We ran r2SCAN+rVV10 on the band of the O-H stretch of OH bonded to Si (one mode per cell) at the reacting site after the step O-HfCl3* + HCOOH → O-HfCl2(O2CH)* + HCl (earlier: HfCl4 binds at O-H and loses Cl as HCl) on α-cristobalite SiO2(101) with 4.9 single silanols per nm² (1.6 nm² cell) (remark: not checked against measurements; the product may have lower forms) and found that its IR intensity per cell from the dynamic dipole normal to the surface is 5.7 km/mol.
We ran optB86b-vdW on r2SCAN geometries on Ga migration by the vacancy mechanism in NbAl3 (I4/mmm) (on Al's site, paired with a vacancy of Al) (remark: not checked against measurements) and found that its binding energy of the solute–vacancy pair (positive values mean binding) is -0.01 eV.
We ran LAK on r2SCAN geometries on an In atom (bonded to 5 O; 2.64 Å from the defect) at interstitial H (charge +1; as a hydroxyl; nearest metals In at 2.6 Å, In at 2.6 Å, In at 2.6 Å, In at 2.8 Å and Zn at 2.8 Å) in amorphous In-Zn oxide (In:Zn = 5:1) (remark: such values missed their lab check, which had only other elements; a learned potential made the glass; includes a lasting rearrangement of the glass) and found that its quadrupole coupling constant C_Q of ¹¹⁵In is -176 MHz.
We ran ωB97M-V/SMD//B3LYP-D4 on the aqueous cleavage of the Si-N bond of Si(OH)F2-NHSiH3 (a cluster model of silicon nitride) by F⁻ with NH4⁺ (3 further explicit waters, etchant at 1 mol/L, its parts already together, associative path) (remark: this method missed its lab check) and found that its ΔG_RC relative to isolated reactants (T = 25 °C) is 15.1 kJ/mol, its ΔG_TS1 relative to the sum of the isolated reactants (Si–F bond making, T = 25 °C) is 19.2 kJ/mol, its Gibbs free energy at 25 °C of adduct intermediate Int1 referenced to the infinitely separated reactants is -15.1 kJ/mol, its ΔG(TS2, 2 H transfers) vs. separated reactants at 25 °C is 33.5 kJ/mol, its Gibbs free energy change from the separated reactants to the second intermediate, an adduct, at 25 °C is 10.9 kJ/mol and its G_rel of the 3rd intermediate (adduct, T = 25 °C, zero at isolated reactants) is 16.6 kJ/mol.
We ran r2SCAN + T-matrix and Boltzmann transport on the point defect Ni_C in carbon (Fd-3m) (charge +2, no free-carrier scattering, 1e20 defects/cm³) (remark: this method missed its lab check on dopants that give free carriers) and found that its κ_lat at 300 K with boundary scattering (L = 20 nm) is 63.2 W m-1 K-1, its κ_lat at 300 K with boundary scattering (L = 100 nm) is 173 W m-1 K-1 and its κ_lat at 300 K with boundary scattering (L = 1000 nm) is 341 W m-1 K-1.
We ran GGA-PBEsol on the band of the Ge-Si stretch of Si bonded to three C and Ge (one mode per cell) at the reacting site after the step Ge-H* + SiMe3(NMe2) → Ge-SiMe3* + HNMe2 on Ge(100)-(2×1), with one H on each dimer atom (1.3 nm² cell) (remark: not checked against measurements; the product may have lower forms) and found that its IR intensity per cell from the dynamic dipole normal to the surface is 2.3 km/mol.
We ran HSE on the point defect Bi_Se in ordered GeSe0.75S0.25 (P-1) (an ordered alloy, on the 2i site with 3 Ge neighbours at a mean 2.57 Å, with the pure elements as reservoirs) (remark: not checked against measurements) and found that its ΔH_f (E_F = E_VBM + E_g/2) is 1.75 eV, its favoured charge state with the Fermi energy at the middle of the band gap is -1 e, its formation energy (charge +1, Fermi level at VBM) is 1.74 eV, its formation energy (charge 0, Fermi level at VBM) is 2.01 eV and its formation energy (charge -1, Fermi level at VBM) is 2.48 eV.
We ran DD-r2SCAN on the point defect Sb_Ga in beta-gallium sesquioxide (C2/m) (on the Ga site with 6 O neighbours at a mean 2.00 Å, net spin 0 μB at charge +2 and 1 μB at charge +1) (remark: one charge is never the lowest (negative U); the host also self-traps holes; such barriers missed their lab check, and real ones can be far lower) and found that its ΔE_b for hole capture, q = +1 (classical, from potential energy curves along the configuration coordinate) is 1.59 eV.
We ran PBE0-D4//rev-vdW-DF2 on solid Pd(C9H5F5NO)2 (C9H5F5NO has SMILES [O-]C(=Cc1ccccn1)C(F)(F)C(F)(F)F) (molecular crystal, space group P21/c, 2 formula units per primitive cell) (remark: the same calculation in rev-vdW-DF2 missed its lab check on differences between like compounds) and found that its enthalpy of sublimation at 298 K is 144.2 kJ/mol.
We ran r²SCAN on an O atom (bonded to 1 In and 3 Zn; 3.33 Å from the defect) at interstitial H (charge -1; as a hydroxyl; nearest metals Zn at 2.5 Å, Zn at 2.6 Å, Zn at 2.7 Å, In at 2.9 Å and Zn at 3.2 Å) in indium zinc oxide (amorphous, 1 In per 1 Zn) (remark: such values missed their lab check; a learned potential made the glass; it may ionize in a larger cell; metals trap two of the electrons, and in HSE06 such forms are almost never as stable as charge +1) and found that its ¹⁷O quadrupolar coupling constant C_Q is -1.67 MHz and its asymmetry η_Q of the quadrupole coupling tensor is 0.32.
When the reaction Ru(tmm)(CO)3* → Ru(tmm)(CO)2* + CO* on Ru(0001) precovered with 7.5 CO per nm² (1.59 nm² cell, tmm: trimethylenemethane) is calculated with harmonic transition-state theory on RPBE//rev-vdW-DF2 (remark: an earlier saddle may be higher; may be too fast, as any rise to the separated fragments isn't counted), the decadic logarithm of the reactive sticking coefficient at 300 °C in the absence of blocking by the layer is -19.4.
We ran r2SCAN+rVV10 on a shorted capacitor with O-ended IrO2(100) electrodes on both sides of monoclinic (P21/c) ZrO2 (001) (8 cation planes thick, clamped to the polar phase's lattice, twofold axis a along the polar phase's long axis, rutile IrO2 strained to fit the film, single domain) (remark: not checked against measurements) and found that its min. principal electrode strain for lattice matching to the film (tensile > 0) is -4.2 % and its higher principal misfit strain in the electrode fitted to the film (+ tensile, − compressive) is -2.5 %.
When the C_Si-N_C associate in 4H-carborundum (4H polytype, charge -1, on the Si site with 4 C at 1.88 to 1.89 Å and the C site with 4 Si at 1.88 to 1.90 Å) is calculated with r²SCAN, the avg. Bader charge (3 C sites, 4.3 Å from defect center) is -2.76 e and the C Bader charge (one atom, 5.2 Å from the defect center) is -2.73 e.
When the dissociation of adsorbed SiH4 into adsorbed SiH3 and H on F-covered, Si-terminated tetragonal MoSi2(112) (9.7 F nm⁻²) (1.24 nm² cell) is calculated with harmonic transition-state theory on RPBE//rev-vdW-DF2 (remark: the surface itself rearranges; the barrier may be too high, as the path starts above the reactants' lowest state; the layer rearranges into a higher form than its reference, and a lower one may exist; may include a further rebuilding of the surface; the reactant is unbound in this method, so this means little), the lg(k_fwd/s⁻¹) at 200 °C is -2.1, the lg(k_fwd/s⁻¹) at 300 °C is 0.3 and the lg(k_fwd/s⁻¹) at 400 °C is 2.0.
When the Si_Ga-V_As associate in gallium monoarsenide (charge +1, spin 1/2, about Cs symmetry, nucleus: Ga with 4 As at 2.44 to 2.49 Å, 4.04 Å from the atom with the most spin) is calculated with r2SCAN on HSE06 geometries (remark: this charge is never the stable one; the isotropic part lacks core polarization; in a test radical the isotropic part was over 25% off the all-electron value), the isotropic hf interaction constant a of ⁶⁹Ga is 65.7 MHz and the Ga-69 dipolar hyperfine constant A_dip (A∥ = A_iso + 2A_dip) is 8.05 MHz.
When gaseous Mo(iPrCp)H2 (name: dihydrido(isopropylcyclopentadienyl)molybdenum) is calculated with binary-encounter-Bethe (BEB) theory on G0W0 levels//ωB97X-D3(BJ) (remark: not checked against measurements), the total electron impact ionisation cross-section at 50 eV is 26.4 Å², the total electron impact ionisation cross-section at 70 eV is 27.5 Å², the total electron impact ionisation cross-section at 100 eV is 26.5 Å², the total electron impact ionisation cross-section at 200 eV is 20.7 Å², the total electron impact ionisation cross-section at 500 eV is 12.0 Å² and the total electron impact ionisation cross-section at 1000 eV is 7.25 Å².
When a C atom (bonded to 1 C at 1.29 Å and 2 Si at 1.84 to 1.86 Å; bonded to the added C; 0.7 Å into the amorphous SiO2 from the interface) at interstitial C (charge +2; 1.6 Å into the amorphous SiO2 from the interface) in a stack of SiO2 on 4H-SiC(1-100) is calculated with HSE06 ΔSCF (remark: atoms' shifts narrowly missed their lab check; one small model of the interface; includes a wider rearrangement of the stack; atoms move off their sites), the C 1s core-level shift relative to the same atom in the defect-free structure is 0.08 eV.
When an extra Zr atom in hydrogenated amorphous silicon carbonitride (SiCN:H) with 39% H (mean over cells' lowest sites) is calculated with HSE06 on r2SCAN geometries (remark: not checked against measurements; the glass is a bond-switching model), the (3+/2+) charge transition level above the VBM is 0.12 eV, the (2+/+) charge transition level above the VBM is 1.27 eV and the (+/0) charge transition level above the VBM is 1.83 eV.
We ran ωB97X-D3(BJ) on the exchange reaction ScH2Br(g) + SiH4(g) → ScH3(g) + SiH3Br(g) and found that its first reactant's reacting Sc–Br bond length is 2.44 Å, its Mayer bond order (MBO) of the reactive Sc–Br bond in the first reactant is 1.01, its Hirshfeld charge of Sc in the first reactant is 0.69 e, its d(Si–H) of the reacting bond in the second reactant is 1.48 Å, its MBO of the reacting Si–H bond in reactant 2 is 0.96 and its Hirshfeld atomic charge q(Si) in the second reactant is 0.29 e.
When Si3Ge (P-4m2) with Pb on 4.17% of the Si sites (1.5×10²¹ cm⁻³) (ordered alloy, periodic array of neutral dopants, site beside 2 Si and 2 Ge, at the undoped r2SCAN lattice, site symmetry mm2, no spin-orbit coupling) is calculated with TASK on r2SCAN geometries (remark: not checked against measurements; another form is close in energy, and other methods may prefer it), the host-band free-carrier count per dopant is 0.00.
We ran harmonic transition-state theory on optB88-vdW//rev-vdW-DF2 on the reaction Cu(Me-amd)* → Cu(CH3NC(CH3)NCH2)* + H* on Al-terminated θ-CuAl2(001) precovered with 16.4 H per nm² (1.46 nm² cell, Me-amd: N,N'-dimethylacetamidinate) (remark: the same calculation in rev-vdW-DF2 missed its lab check on clean surfaces' barriers; the barrier may be too high, as the path starts above the reactants' lowest state; the surface itself rearranges; the layer rearranges into a higher form than its reference, and a lower one may exist; the search may have missed a lower arrangement of the layer; may include a further rebuilding of the surface; may be too fast, as any rise to the separated fragments isn't counted) and found that its decadic logarithm of the reactive sticking coefficient at 300 °C in the absence of blocking by the layer is 0.0.
When a bilayer of WSiGeN4 (N-Si-N-W-N-Ge-N from the bottom) on MoSi2N4 in AbBcBbA CaAbAaC stacking (sites lettered from the bottom, anions in capitals, strained to a common lattice) is calculated with HSE06 on r2SCAN+rVV10 geometries (remark: not checked against measurements), the VBM at Γ relative to the vacuum level above is -6.001 eV, the projected weight of the highest-energy valence band state on layer 1 from the bottom is 1 %, the projected weight of the highest-energy valence band state on layer 2 from the bottom is 99 %, the vacuum-aligned CBM at K (top-side vacuum reference) is -4.328 eV, the contribution of layer 1 from the bottom to the conduction band minimum is 100 % and the contribution of layer 2 from the bottom to the conduction band minimum is 0.00 %.
When an O atom (bonded to 2 In and 1 Zn; 2.65 Å from the defect) at an O vacancy (charge +2; the missing O was bonded to 1 In, 1 Ga and 1 Zn; nearest metals Zn at 1.8 Å, Ga at 2.0 Å, In at 2.6 Å, In at 3.3 Å and In at 3.4 Å) in amorphous In-Ga-Zn oxide (In:Ga:Zn = 3:1:2) is calculated with HSE06 on r2SCAN geometries (remark: such values missed their lab check; a learned potential made the glass; the structure isn't a minimum in HSE06), the ¹⁷O quadrupolar coupling constant C_Q is 4.98 MHz.
We ran r2SCAN on HSE06 geometries on the V_O-H_i associate in hexagonal lanthanum sesquioxide (P-3m1) (charge -3, spin 1, on the O site with 4 La at a mean 2.39 Å, about C3v symmetry, nucleus: La with 1 H at 2.29 Å and 6 O at 2.39 to 3.01 Å, with the most spin, mean of 3 alike) (remark: hardly checked against measurements for such a metal; not fully relaxed; the orbital term is left out, and may be large; the isotropic part lacks core polarization) and found that its ¹³⁹La isotropic hyperfine coupling constant is 79.0 MHz and its lanthanum-139 axial hyperfine parameter b (with A∥ = a + 2b) is -4.88 MHz.